Computed values

baddeleyite (ZrO2), Ti-for-Zr substitution (Ti_Zr), charge +2, spin 1, about C1 symmetry, nucleus: Zr with 7 O at 2.02 to 2.33 Å, 2.33 Å from the atom with the most spin
functional: DFT-HSE06
remark: hardly checked against measurements for such a metal; a lower, rearranged state exists; the isotropic part lacks core polarization
⁹¹Zr dipolar hyperfine term T (A∥ = a_iso + 2T): -0.20 MHz